First-principles data

GGA-PBE gives tetragonal MnNaSe<sub>2</sub> (space group I-42d) an average volume per atom of 24.5 Å^3/atom.